Simulation summary

Within DFT (PBE), a (11-20)-oriented surface of hexagonal GaAs (space group P63/mmc) (7.5 Å thin film) is found to have a mean NN distance of 2.657 angstrom, a vertical distance between the film's topmost and bottommost nuclei of 7.006 angstrom and a shortest interatomic distance of 2.656 angstrom.
Cs2Pt3S2Se2 (space group Fmm2) was studied in DFT (PBEsol), where its E_f equals -0.74 eV atom⁻¹.